nitrogen substituting for silicon with added hydrogen close to the interface between HfO2 and Si(001) (1.8 Å deep in Si, interface 1, top HfO2/Si(001) interface) was studied in r²SCAN (remark: one site in one model; includes a wider rearrangement of the stack; its depth differs with its charge; not checked against measurements), where its energy released on trapping interstitial hydrogen from 7.9 Å inside the silicon (positive if bound, Fermi energy at the silicon valence band top) equals 2.46 eV, its binding energy Eb vs. H_i located 7.9 Å into the Si (EF at mid-gap of Si, positive = bound) equals 2.46 eV and its binding energy with respect to the hydrogen interstitial 7.9 Å deep in the silicon (positive when bound) for a Fermi level at the silicon conduction band edge equals 2.09 eV.